Computed values

In experiments on CaTe (Fm-3m), the cohesive energy is 662 kJ/mol, or 3.43 eV per atom (heats of formation) and the formation enthalpy is -263.6 kJ/mol (B1, 298.15 K).
Task: estimate the the RPA on formation and cohesion (on r²SCAN's orbitals) result for rocksalt CaTe (Fm-3m, #225).
Answer: cohesive energy E<sub>coh</sub> from ACFDT-RPA 3.77 eV per atom and formation energy in the random phase approximation -1.89 eV per atom

Task: estimate the the RPA on formation and cohesion (on r²SCAN's orbitals) result for CaMg<sub>3</sub>O<sub>4</sub> (Cmmm, #65).
Answer: cohesive energy E<sub>coh</sub> from ACFDT-RPA 4.95 eV per atom and formation energy in the random phase approximation -3.01 eV per atom

Task: estimate the the RPA on formation and cohesion (on r²SCAN's orbitals) result for P2-NaCoO2 (P63/mmc).
Answer: cohesive energy E<sub>coh</sub> from ACFDT-RPA 4.07 eV per atom

Task: estimate the the RPA on formation and cohesion (on r²SCAN's orbitals) result for YFeCo (Imma, #74).
Answer: cohesive energy E<sub>coh</sub> from ACFDT-RPA 4.37 eV per atom